Simulation summary

We ran HSE06 on r2SCAN geometries on an O atom (bonded to 1 In and 2 Ga; 3.15 Å from the defect) at an O vacancy holding two H (charge +2; as one H on metal and a hydroxyl; the missing O was bonded to 1 In, 1 Ga and 1 Zn; nearest metals Ga at 1.8 Å, In at 2.1 Å, Zn at 2.6 Å, Ga at 3.1 Å and Zn at 3.8 Å) in amorphous InGaZnO4 of low density (4.75 g/cm³) (remark: such values missed their lab check; a learned potential made the glass) and found that its ¹⁷O quadrupolar coupling constant C_Q is 3.83 MHz.
When a C atom (in C11H25HfN3; bonded to 3 H and N; 3.5 Å above the adsorbate-free surface's top heavy atom) of reacted HfCp(NMe2)3 (turned into C11H25HfN3 (with H2 from the slab, on O)) on (0001) surface of α-quartz (SiO$_{2}$) with 9.7 geminal silanol groups per nm² (0.70 nm⁻² coverage) is calculated with r2SCAN ΔSCF on r2SCAN+rVV10 geometries (remark: not checked against measurements; other products may be lower), the C 1s core-level shift (CLS) from the C site with 3 H and one N as bonded neighbors in gas-phase Hf(C5H5)(NMe2)3 is 1.64 eV, the initial-state shift ΔE$_{init}$(C 1s) relative to C bonded to 3 H and N in a free CpHf(NMe2)3 molecule is 2.06 eV and the C 1s binding energy shift due to final-state effects (reference: C attached to 3 H and one N in an isolated CpHf(NMe2)3 molecule) is -0.42 eV.